Calculated properties

Q: What does GGA-PBEsol give for RhSi2 (Fm-3m)?
A: The bulk modulus is 177 GPa.

Q: What does SOGGA give for CdRb2Cl2Br2 (I4/mmm)?
A: The bulk modulus is 20 GPa.

Q: What does GGA-PBEsol give for NbV2 (Fd-3m)?
A: The bulk modulus is 199 GPa.

Task: estimate the r2SCAN meta-GGA result for LuY2Mg3 (P4/mmm).
Answer: bulk modulus 45 GPa

Task: estimate the MACE-MPA-0 (machine-learned potential) result for Pt2PdTe3Se3 (R3).
Answer: bulk modulus 59 GPa

Q: What does GAM give for RbAgS (P63/mmc)?
A: The bulk modulus is 27 GPa.

Task: estimate the PET-OMAD-S (machine-learned potential) result for Sb2AlP2As (P-3m1).
Answer: bulk modulus 83 GPa

Q: What does DFT-LDA give for CaO (P63/mmc)?
A: The bulk modulus is 103 GPa.
As measured, CaO (NaCl type, Fm-3m) has a bulk modulus of 110 GPa.